DFT results

formula; system; theory; remark; result
amorphous Si3N4 with 4.3 NH2 and 4.3 NH per 100 Å² of surface; "bis(ethylcyclopentadienyl)ruthenium adsorbed on a full inhibitor layer of butyltrihydroxysilane (bound by Si(nBu)(OH)3 + NH2* → SiC4H11O3* + NH3; 3.4 per nm²), 1.16 nm² cell, gas at 10 Pa"; transition-state theory on r2SCAN+rVV10; "not checked against measurements; one patch of a glass that a learned potential made; the slab has a lower form; with estimated vibrations"; log10(θ) at adsorption-desorption equilibrium for the intact molecule, 250 °C, reactions ignored -6.0
Mo(110) (clean surface); "MoO2Br2 adsorbed on a full inhibitor layer of bis(dimethylamino)dimethylsilane (bound by SiMe2(NMe2)2 → SiC6H17N2* + ½ H2; 2.0 per nm²), 1.54 nm² cell, gas at 10 Pa"; transition-state theory on rev-vdW-DF2//r2SCAN+rVV10; "not checked against measurements; it binds more strongly between the inhibitors; the adsorbed precursor is ionized, so this holds only at about one per cell; with estimated vibrations"; log10(θ) at adsorption-desorption equilibrium for the intact molecule, 400 °C, reactions ignored -4.7
a-SiO2 (4.1 OH/nm²); "trimethylindium adsorbed on a full inhibitor layer of (dimethylamino)trimethylsilane (bound by SiMe3(NMe2) + H* → SiC3H9* + C2H7N; 2.8 per nm²), less one molecule per cell,, 1.45 nm² cell, gas at 10 Pa"; transition-state theory on optB88-vdW//r2SCAN+rVV10; "not checked against measurements; one patch of a glass that a learned potential made; the slab has a lower form; with estimated vibrations"; log10(θ) at adsorption-desorption equilibrium for the intact molecule, 250 °C, reactions ignored -7.8
amorphous Al2O3 with 7.2 OH per nm²; (diethylamino)trimethylsilane adsorbed, 1.11 nm² cell, gas at 10 Pa; transition-state theory on rev-vdW-DF2//r2SCAN+rVV10; "not checked against measurements; one patch of a glass that a learned potential made; the slab has a lower form"; log10(θ) at adsorption-desorption equilibrium for the intact molecule, 250 °C, reactions ignored -5.9
a-HfO2 (6.7 OH/nm²); "(cyclopentadienyl)tris(dimethylamido)hafnium adsorbed on a full inhibitor layer of butanethiol (bound by BuSH + OH* → C4H9S* + H2O; 3.3 per nm²), 1.19 nm² cell, gas at 10 Pa"; transition-state theory on optB88-vdW//r2SCAN+rVV10; "not checked against measurements; one patch of a glass that a learned potential made; with estimated vibrations"; log10(θ) at adsorption-desorption equilibrium for the intact molecule, 250 °C, reactions ignored -5.7
Ru(0001) (clean surface); "RuO4 adsorbed on a full inhibitor layer of (dimethylamino)trimethylsilane (bound by SiMe3(NMe2) → SiC5H14N* + ½ H2; 1.9 per nm²), 1.57 nm² cell, gas at 10 Pa"; transition-state theory on rev-vdW-DF2//r2SCAN+rVV10; "not checked against measurements; the inhibitors move aside, over an unknown barrier; with estimated vibrations"; log10(θ) at adsorption-desorption equilibrium for the intact molecule, 250 °C, reactions ignored 0.0
Cu2O(100) with 5.6 bridging OH per 100 Å² (model for the native oxide on copper); "HfCl4 adsorbed on a full inhibitor layer of (dimethylamino)trimethylsilane (bound by SiMe3(NMe2) + H* → SiC3H9* + C2H7N; 2.8 per nm²), 1.43 nm² cell, gas at 10 Pa"; transition-state theory on HSE06-D3(BJ)//r2SCAN+rVV10; "not checked against measurements; with estimated vibrations"; log10(θ) at adsorption-desorption equilibrium for the intact molecule, 250 °C, reactions ignored -8.8
bare TiN(100); "tetrakis(dimethylamido)molybdenum adsorbed on a full inhibitor layer of aniline (bound by aniline → C6H6N* + ½ H2; 4.5 per nm²), less one molecule per cell,, 1.78 nm² cell, gas at 10 Pa"; transition-state theory on rev-vdW-DF2//r2SCAN+rVV10; "not checked against measurements; with estimated vibrations"; log10(θ) at adsorption-desorption equilibrium for the intact molecule, 250 °C, reactions ignored -9.1
bare W(110); "bis(ethylbenzene)molybdenum adsorbed on a full inhibitor layer of (dimethylamino)trimethylsilane (bound by SiMe3(NMe2) → SiC5H14N* + ½ H2; 2.0 per nm²), 1.48 nm² cell, gas at 10 Pa"; transition-state theory on optB88-vdW//r2SCAN+rVV10; "not checked against measurements; a structure isn't fully relaxed; with estimated vibrations"; log10(θ) at adsorption-desorption equilibrium for the intact molecule, 250 °C, reactions ignored -5.8
amorphous WO3 slab with a surface OH density of 4.1 per nm², modeling the native oxide on tungsten; "MoCl5 adsorbed on a full inhibitor layer of butylphosphonic acid (bound by BuPO3H2 + OH* → PC4H10O3* + H2O; 1.4 per nm²), 1.46 nm² cell, gas at 10 Pa"; transition-state theory on HSE06-D3(BJ)//r2SCAN+rVV10; "not checked against measurements; one patch of a glass that a learned potential made; with estimated vibrations"; log10(θ) at adsorption-desorption equilibrium for the intact molecule, 400 °C, reactions ignored -4.6
Si0.5Ge0.5(100)-2×1 surface with one hydrogen atom bonded to each end of every dimer; aniline adsorbed, 1.22 nm² cell, gas at 10 Pa; transition-state theory on HSE06-D3(BJ)//r2SCAN+rVV10; "not checked against measurements; one random arrangement of the alloy"; log10(θ) at adsorption-desorption equilibrium for the intact molecule, 250 °C, reactions ignored -7.9
Cu(111) (clean surface); "tetrakis(dimethylamido)hafnium adsorbed on a full inhibitor layer of 1,2,4-triazole (bound by triazole → C2H2N3* + ½ H2; 5.4 per nm²), 1.48 nm² cell, gas at 10 Pa"; transition-state theory on optB88-vdW//r2SCAN+rVV10; "not checked against measurements; with estimated vibrations"; log10(θ) at adsorption-desorption equilibrium for the intact molecule, 250 °C, reactions ignored 0.0
amorphous InGaZnO4 with 6.9 OH per nm²; tricarbonyl(trimethylenemethane)ruthenium adsorbed, 1.16 nm² cell, gas at 10 Pa; transition-state theory on r2SCAN+rVV10; "not checked against measurements; one patch of a glass that a learned potential made; the slab has a lower form"; log10(θ) at adsorption-desorption equilibrium for the intact molecule, 250 °C, reactions ignored -6.1
amorphous Ta2O5 with 4.7 OH per nm², carrying the product of O-H* + MoF6 → O-MoF5* + HF; H2 adsorbed, 1.27 nm² cell, gas at 10 Pa; transition-state theory on ωB97M-V//r2SCAN+rVV10; "not checked against measurements; one patch of a glass that a learned potential made; the precursor's own reaction is doubtful; the slab has a lower form"; log10(θ) at adsorption-desorption equilibrium for the intact molecule, 250 °C, reactions ignored -7.7
a-TiO2 (4.1 OH/nm²); "tricarbonyl(trimethylenemethane)ruthenium adsorbed on a full inhibitor layer of ethanol (bound by EtOH + OH* → C2H5O* + H2O; 4.1 per nm²), 1.46 nm² cell, gas at 10 Pa"; transition-state theory on optB88-vdW//r2SCAN+rVV10; "not checked against measurements; one patch of a glass that a learned potential made; with estimated vibrations"; log10(θ) at adsorption-desorption equilibrium for the intact molecule, 250 °C, reactions ignored -6.3
bare C54-phase TiSi2(001); "MoO2Cl2 adsorbed on a full inhibitor layer of pyridine (bound by pyridine → C5H4N* + H*; 3.8 per nm²), less one molecule per cell,, 1.57 nm² cell, gas at 10 Pa"; transition-state theory on rev-vdW-DF2//r2SCAN+rVV10; "not checked against measurements; the slab has a lower form; with estimated vibrations"; log10(θ) at adsorption-desorption equilibrium for the intact molecule, 400 °C, reactions ignored -3.4